DFT results

Task: estimate the r²SCAN+rVV10 result for the (111) surface of Ti2ReHg [Fm-3m].
Answer: work function φ 3.97 eV

Q: What does the study of doping limits (r²SCAN+rVV10, against HSE06's band edges) give for InGeS3 [P-31m]?
A: The n-type doping limit below the CBM is -0.13 eV.

Task: estimate the the bands' velocities (r²SCAN, with PBEsol's spin-orbit correction) result for PtCuGa4 [P4/mmm].
Answer: plasma frequency (r2SCAN, with any SOC correction) 7.43 eV

Task: estimate the r²SCAN+rVV10 result for BiInS3 [P21/m].
Answer: BTE-calculated LTC along the a axis at 300 K using r2SCAN 1.31 W/m·K, κ_L along b at 300 K (r2SCAN, phonon BTE) 2.40 W/m·K, r2SCAN BTE lattice thermal conductivity along c at 300 K 1.52 W/m·K, Λ_50 at 300 K (phonon BTE, r2SCAN) 24.2 nm, κ_L (avg., isotopically pure, 300 K, r2SCAN-BTE) 1.73 W/m·K and four-phonon contribution to the total scattering rate of heat-carrying phonons at 300 K (BTE, r2SCAN) 9.5 %

Q: What does r²SCAN+rVV10 give for In4Te (231) [I4/m] (remark: perhaps lowered by a distortion)?
A: The surface energy γ is 0.36 J/m^2.

Task: estimate the r2SCAN result for MnPd12Bi3 [Im-3m].
Answer: compression modulus 148 GPa

Task: estimate the Boltzmann equation in r²SCAN result for Cd4Ta2O9 [P-3c1].
Answer: wave-like tunneling fraction of the lattice thermal conductivity at 300 K from the Boltzmann transport equation with r2SCAN 13.75 %, max/min LTC anisotropy at 300 K (DFT-r2SCAN + BTE) 1.01, lowest directional κ_L at 300 K (r2SCAN, phonon BTE) 3.61 W/m·K, average phonon broadening relative to mode frequency at 300 K from the BTE with the r2SCAN functional 3.38 % and average lattice thermal conductivity at 300 K (r2SCAN) 3.62 W/m·K

Q: What does r2SCAN give for Pm2Mg3Hg3 [R3m]?
A: The mass density is 8.38 g/cm^3, the E_compound − E_competing phases is 1 meV/atom and the D(E_F) is 0.36 per eV per atom.

Task: estimate the r2SCAN result for trigonal yttrium oxyfluoride.
Answer: BTE-calculated LTC along the a axis at 300 K using r2SCAN 8.46 W/m·K, κ_L along b at 300 K (r2SCAN, phonon BTE) 8.46 W/m·K, r2SCAN BTE lattice thermal conductivity along c at 300 K 5.85 W/m·K, Λ_50 at 300 K (phonon BTE, r2SCAN) 20.3 nm, κ_L (avg., isotopically pure, 300 K, r2SCAN-BTE) 7.59 W/m·K and four-phonon contribution to the total scattering rate of heat-carrying phonons at 300 K (BTE, r2SCAN) 5.5 %

Q: What does r2SCAN give for YPd2Si2 [I4/mmm]?
A: The V/N is 17.0 Å^3/atom.

Task: estimate the r²SCANh result for Cu2HgGeTeSe3 [Cm].
Answer: ΔH_f -0.30 eV atom⁻¹

Task: estimate the G0W0 from r²SCAN result for Li2Ta4O11 [R-3c] (start: r²SCAN).
Answer: smallest direct quasiparticle gap from G0W0 on top of r2SCAN 5.59 eV and minimum direct gap minus fundamental gap from G0W0 on top of r2SCAN 0.15 eV

Task: estimate the r2SCAN result for CdWN2 [P63/mmc].
Answer: ΔH_f -0.21 eV atom⁻¹

Q: What does strained cells' levels (r²SCAN, without spin-orbit coupling) give for Cd2ZnSe3 [Imm2]?
A: The electron deformation potential is 4.7 eV.

Task: estimate the r²SCAN+U result for MoP2O7 [C2].
Answer: shear modulus G 50 GPa and Young's modulus (Y) 134 GPa

Q: What does r2SCAN give for MgSc2O4 [Pnma]?
A: The computed minimum direct band gap is 4.35 eV.